Formula	Symmetry	Functional	Remark	Static dielectric constant	observed
Hf3N4	No. 12	DFT-PBEsol	doubtful	43.2	Hf3N4 (amorphous): static permittivity = 30 (film, grown by atomic layer deposition)
Ca2Ag2SeTeF2	No. 99	DFT-r2SCAN	-	17.4	-
BaLaScHfO6	No. 146	r2SCAN+D3(BJ)	-	17.3	-
CsGeO6I	P312	PBEsol+D3(BJ)	-	7.5	-